Simulation summary

Formula; Space group; Case; lab value; Functional; Result
rhombohedral potassium niobium oxide; R3m, No. 160; uniaxial strain ∥ [11-20]: +4.5%; unstrained KNbO3 (orthorhombic, Amm2): thermal conductivity = 4 W/(m K); DFT-PBEsol; "lowest optical phonon at the zone centre (negative if imaginary) 148.2 cm⁻¹; mean lattice thermal conductivity at 300 K 7.522 W/(m K); mean lattice thermal conductivity at 300 K with a single isotope of each element 7.557 W/(m K)"
Ba2Pd3Ga; Pmm2, No. 25; -; -; DFT-PBEsol; lowest optical phonon at the zone centre (negative if imaginary) 48.72 cm⁻¹